Calculated properties

We ran r2SCAN on CoAl(B3O7)(OH) [Pna2_1, orthorhombic] and found that its shear modulus μ is 18 GPa and its Young's modulus is 45 GPa.
We ran r2SCAN on Ga4As3N [P-43m, cubic] and found that its shear modulus μ is 52 GPa and its Young's modulus is 131 GPa.
When AcFe2Ge2 [C2/m, monoclinic] is calculated with r2SCAN, the volumetric mass density is 8.15 g/cm3, the signed distance to the hull of all other phases (positive above) is 170 meV per atom, the E_coh per atom is 4.39 eV/atom and the Fermi-level density of states is 0.55 per eV per atom.
When Ti6VO12 [P1, triclinic] is calculated with HSE06, the elastic modulus E at the HSE06 level is 227 GPa, the HSE06 shear modulus G is 86 GPa and the elastic bulk modulus is 212 GPa.
We ran r2SCAN on Ba6Ni3O10 [Immm, orthorhombic] and found that its bulk modulus B is 93 GPa.
When Fe3AsO6 [Cm] is calculated with r²SCAN+U, the max. atomic moment is 3.73 μB, the magnetisation μ0M is 0.00 T and the E(lowest non-FM order) − E(FM) is -203 meV per magnetic atom.
When PdV2S6 [P-31m, trigonal] is calculated with r2SCAN, the ΔHf is -0.70 eV/atom.
When LuCuO3 [R3c, rhombohedral] is calculated with r²SCAN+U, the E(lowest non-FM order) − E(FM) is -280 meV per magnetic atom.
When a (041)-oriented Cu2Au5Al surface [Pbam, orthorhombic] is calculated with r2SCAN, the specific surface energy is 1.01 J/m2.
When KCu3O4 [C2/m] is calculated with r2SCAN, the volumetric mass density is 3.82 g/cm3, the signed distance to the hull of all other phases (positive above) is 131 meV per atom and the E_coh per atom is 3.82 eV/atom.
When N3S4Cl [Cmcm] is calculated with HSE06, the computed smallest direct gap is 2.50 eV.
When Ni2Al [P-3m1, trigonal] is calculated with r2SCAN, the volumetric mass density is 7.12 g/cm3, the E_coh per atom is 4.78 eV/atom and the Fermi-level density of states is 0.501 per eV per atom.